Calculated properties

formula & space group & theory & atomic volume [A^3/atom] \\
\hline
monoclinic bismuth diselenide & C2/m & HSE06+D3 & 27.9 \\